Computed values

1. otherwise H-covered Si(110), reaction SiHCl3(g) → SiCl3* + H* (dissociative adsorption) at two top atoms that face each other across a trough (bare Si and bare Si), 1.25 nm² cell: r2SCAN+rVV10 zero-point energy correction to the activation energy from the adsorbed state -0.08 eV, ZPE(TS) − ZPE(separated reactants) -0.08 eV, ΔE<sub>ZPE</sub> of adsorption, prior to reaction 0.00 eV, change in the product's energy relative to the separated reactants on including ZPE 0.02 eV
2. Cl-for-O substitution in amorphous In-Ga oxide with 1 In to every 5 Ga, mean value over the sites: DD-PBE0 (remark: a learned potential made the glass; not checked against measurements) reaction energy for filling the oxygen vacancy with ½Cl<sub>2</sub> (charge state 0 → +1, Fermi level at the CBM, negative if favorable) -1.16 eV
3. α-AlF<sub>3</sub>(01-12) with an added AlF<sub>3</sub> monomer, reaction Al* + 3 F* + 3 H2O(g) → Al(OH)3(g) + 3 HF(g) at the added Al atom (originally bonded to 5 F), 1.92 nm² supercell: RPBE//r2SCAN+rVV10 (remark: r2SCAN+rVV10 missed its lab check on which materials etch) total reaction energy per atom removed 3.29 eV
4. otherwise clean GaN(10-10), band of the bend of GaH bonded to three N (mixed with the antisymmetric Ga-N stretch of NH bonded to three Ga; skeletal bend at NH bonded to three Ga; one mode per cell) at the reacting site before the step H* + H* → H2(g) (at two bonded surface atoms (Ga-H and N-H)), 1.3 nm² cell: GGA-PBEsol harmonic vibrational frequency 615 cm-1